Computed values

Crystal  Symmetry  Case  Method  ΔE vs. the undeformed cell [meV atom⁻¹]  Uniaxial tensile stress (negative in compression) [GPa]
MgSc2GeN4  I-42m  uniaxial [100] strain of -1.5%, laterally clamped  GGA-PBEsol  1.858  -2.808